(1 1 0)-oriented tetragonal Ag1 Cu1 surface in P4/mmm, 8.2 Å thick layer; vdW-DF-C09 (remark: doubtful: it includes the strain energy of another functional's geometry); surface energy 1.72 J m-2
Hf2PdNiSi2 in R3m; HSE; hole effective mass (harmonic mean over directions) 0.543 mₑ; G_VRH 79.53 GPa; E_VRH 204.7 GPa; C11 269.0 GPa; C12 110.9 GPa; C13 98.54 GPa
cubic Nb1 W3 in Fm3̄m; GGA-PBEsol; formation energy -0.07 eV per atom
monoclinic Pb2 S2 Se1 Sn1 in Pm, Br_S defect (site 4 of 4), 1 out of 8; vdW-DF3-opt2; energy of substitution 0.06 eV
monoclinic Bi2 S4 Sb4 Te5 in Cm, two-dimensional (2D) nanosheet, N = 2 layers; r2SCAN+D3(BJ); hole effective mass (harmonic mean over directions) 3.493 mₑ
trigonal Hg1 Se2 Te1 Zn2 in P3m1; HSE; theoretical smallest direct gap 0.863 eV; hole effective mass (harmonic mean over directions) 0.196 mₑ
rhombohedral F6 Hf1 Mn1 in R3̄, Nb_Hf defect, 1 out of 4; HSE; theoretical E_LUMO − E_HOMO 2.334 eV; total spin magnetic moment of the cell 21 μ_B; maximum site-projected spin moment 4.489 μ_B
CuNi5Sb2 in I4/mmm; r²SCAN; near-Fermi-level density of states (DOS, window half-width ≈ 0.4 eV) 0.742 states/eV per atom; enthalpy of mixing ΔH_mix from the Pm3̄m end members Ni₃Sb and Cu₃Sb 10.49 meV atom⁻¹